First-principles data

Within PBEsol, perovskite-type SrTiO3 in which hafnium replaces 1 of the titanium atoms in 4 formula units ((111) film at -2% biaxial strain, space group P1, pseudocubic axes a ≤ b ≤ c) (remark: not checked against measurements; for one orientation of the dopants; the cell is polar, so this may be a frozen ferroelectric's response; omits the quantum motion that keeps real SrTiO3 non-polar; includes local shifts around the defects) is found to have an ionic polarization from formal charges of 7.5 μC/cm².

Ruddlesden-Popper Sr3Ti2O7 ((001) film at +1% biaxial strain, space group Fmm2, the ideal Ruddlesden-Popper cell's axes a ≤ b) was studied in PBEsol (remark: not checked against measurements; functionals disagree on whether it's polar; the cell is polar, so this may be a frozen ferroelectric's response; its symmetry isn't settled), where its ionic polarization from formal charges equals 5.0 μC/cm².

rutile-structured TiO2 with 1 magnesium substituted for titanium and 1 missing oxygen atom per 8 formula units (lowest arrangement found, (001) film at -2% biaxial strain, space group Cm, the ideal rutile cell's axes a ≤ b) was studied in PBEsol (remark: not checked against measurements; the cell is polar, so this may be a frozen ferroelectric's response; undoped rutile TiO2 comes out much too soft; includes local shifts around the defects), where its ionic polarization from formal charges equals 17.1 μC/cm².

Sr-deficient perovskite SrTiO3 with 1 Sr-site vacancy and 2 Sr-site Y per 4 f.u. (lowest arrangement found, stress-free, space group Pm, pseudocubic axes a ≤ b ≤ c) was studied in r²SCAN+rVV10 (remark: not checked against measurements; the cell is polar, so this may be a frozen ferroelectric's response; omits the quantum motion that keeps real SrTiO3 non-polar; includes local shifts around the defects), where its ionic polarization from formal charges equals 31.1 μC/cm².

a rutile cell of 8 TiO2 formula units in which silicon replaces 1 of the titanium atoms ((101) film clamped to the lattice of MoO2, space group P1, the ideal rutile cell's axes) was studied in LDA (remark: not checked against measurements; the cell is polar, so this may be a frozen ferroelectric's response; undoped rutile TiO2 comes out much too soft; includes local shifts around the defects), where its ionic polarization from formal charges equals 4.7 μC/cm².

Within r²SCAN+rVV10, perovskite CaTiO3 ((111) film clamped to the lattice of SrRuO3, space group Pc, pseudocubic axes a ≤ b ≤ c) (remark: not checked against measurements; the cell is polar, so this may be a frozen ferroelectric's response) is found to have an ionic polarization from formal charges of 16.7 μC/cm².

a (110)-oriented SrTiO3/CaZrO3 perovskite superlattice (1 and 1 cation planes in turn, stress-free, space group Ccc2, pseudocubic axes a ≤ b) was studied in PBEsol (remark: not checked against measurements; the cell is polar, so this may be a frozen ferroelectric's response; omits the quantum motion that keeps real SrTiO3 non-polar), where its ionic polarization from formal charges equals 27.9 μC/cm².

perovskite PbTiO3 ((001) film at -1% biaxial strain, space group P4mm, pseudocubic axes a ≤ b) was studied in LDA (remark: not checked against measurements; functionals give different space groups; the cell is polar, so this may be a frozen ferroelectric's response), where its ionic polarization from formal charges equals 47.2 μC/cm².